First-principles data

Calculations on the calcium cadmium zinc oxide Ca3Cd4ZnO8 (#12) with r²SCAN yield an electric field gradient (EFG) Vzz at zinc nuclei of 7.25 ×10²¹ V/m², a Zn-site field-gradient asymmetry parameter of 0.00, a magnitude of the Zn quadrupole coupling constant of 21.4 MHz and a highest pure quadrupole resonance frequency of zinc of 6.42 MHz.

Calculations on the barium calcium iron oxide BaCaFe4O8 (#162) with r2SCAN+U yield an electric field gradient (EFG) Vzz at barium nuclei of -5.32 ×10²¹ V/m², a Ba-site field-gradient asymmetry parameter of 0.00, a magnitude of the Ba quadrupole coupling constant of 30.4 MHz, a highest pure quadrupole resonance frequency of barium of 15.2 MHz, an electric field gradient (EFG) Vzz at calcium nuclei of -2.23 ×10²¹ V/m² and a Ca-site field-gradient asymmetry parameter of 0.00.

Calculations on SbTeAt (#156) with r2SCAN+rVV10 yield an electric field gradient (EFG) Vzz at antimony nuclei of 0.77 ×10²¹ V/m², a Sb-site field-gradient asymmetry parameter of 0.00, a magnitude of the Sb quadrupole coupling constant of 10.2 MHz, a highest pure quadrupole resonance frequency of antimony of 3.05 MHz, an electric field gradient (EFG) Vzz at tellurium nuclei of -7.44 ×10²¹ V/m² and a Te-site field-gradient asymmetry parameter of 0.00.

Calculations on MnRh2Zn (P4/mmm) with r²SCAN yield an electric field gradient (EFG) Vzz at zinc nuclei of -0.55 ×10²¹ V/m², a Zn-site field-gradient asymmetry parameter of 0.16, a magnitude of the Zn quadrupole coupling constant of 1.61 MHz and a highest pure quadrupole resonance frequency of zinc of 0.482 MHz.

Calculations on Sr2MgRh4Sn3 (P-4m2) with r²SCAN yield an electric field gradient (EFG) Vzz at strontium nuclei of 1.37 ×10²¹ V/m², a Sr-site field-gradient asymmetry parameter of 0.70, a magnitude of the Sr quadrupole coupling constant of 10.1 MHz, a highest pure quadrupole resonance frequency of strontium of 1.62 MHz, an electric field gradient (EFG) Vzz at magnesium nuclei of 0.67 ×10²¹ V/m² and a Mg-site field-gradient asymmetry parameter of 0.00.

Calculations on La2Mg4NiRu (Amm2) with r²SCAN yield an electric field gradient (EFG) Vzz at nickel nuclei of -4.52 ×10²¹ V/m², a Ni-site field-gradient asymmetry parameter of 0.84, a magnitude of the Ni quadrupole coupling constant of 17.7 MHz, a highest pure quadrupole resonance frequency of nickel of 9.85 MHz, an electric field gradient (EFG) Vzz at ruthenium nuclei of -13.4 ×10²¹ V/m² and a Ru-site field-gradient asymmetry parameter of 0.18.

Calculations on the yttrium bismuth oxide Y3BiO6 (#148) with r²SCAN yield an electric field gradient (EFG) Vzz at yttrium nuclei of -7.58 ×10²¹ V/m² and an Y-site field-gradient asymmetry parameter of 0.73.

With r2SCAN+rVV10, we obtain for the cesium lead protactinium sulfide CsPbPaS4 (#74) an electric field gradient (EFG) Vzz at cesium nuclei of 6.42 ×10²¹ V/m², a Cs-site field-gradient asymmetry parameter of 0.70, a magnitude of the Cs quadrupole coupling constant of 0.532 MHz, a highest pure quadrupole resonance frequency of cesium of 0.108 MHz, an electric field gradient (EFG) Vzz at lead nuclei of 13.3 ×10²¹ V/m² and a Pb-site field-gradient asymmetry parameter of 0.24.

Calculations on La2Cd2SbPO2 (#99) with r²SCAN yield an electric field gradient (EFG) Vzz at phosphorus nuclei of 0.43 ×10²¹ V/m², a P-site field-gradient asymmetry parameter of 0.00, an electric field gradient (EFG) Vzz at oxygen nuclei of 0.36 ×10²¹ V/m², an O-site field-gradient asymmetry parameter of 0.11, a magnitude of the O quadrupole coupling constant of 0.225 MHz and a highest pure quadrupole resonance frequency of oxygen of 0.067 MHz.

Calculations on the sodium lead lanthanum iodide NaPb2LaI8 (#10) with r2SCAN+rVV10 yield an electric field gradient (EFG) Vzz at sodium nuclei of 0.198 ×10²¹ V/m², a Na-site field-gradient asymmetry parameter of 0.01, a magnitude of the Na quadrupole coupling constant of 0.499 MHz, a highest pure quadrupole resonance frequency of sodium of 0.250 MHz, an electric field gradient (EFG) Vzz at lead nuclei of 6.98 ×10²¹ V/m² and a Pb-site field-gradient asymmetry parameter of 0.36.

With r²SCAN, we obtain for Zn2SiO5 (#44) an electric field gradient (EFG) Vzz at zinc nuclei of -2.46 ×10²¹ V/m², a Zn-site field-gradient asymmetry parameter of 0.67, a magnitude of the Zn quadrupole coupling constant of 7.27 MHz, a highest pure quadrupole resonance frequency of zinc of 2.03 MHz, an electric field gradient (EFG) Vzz at silicon nuclei of 1.41 ×10²¹ V/m² and a Si-site field-gradient asymmetry parameter of 0.17.

Calculations on YBO2Te (#36) with r²SCAN yield an electric field gradient (EFG) Vzz at tellurium nuclei of 6.48 ×10²¹ V/m² and a Te-site field-gradient asymmetry parameter of 0.09.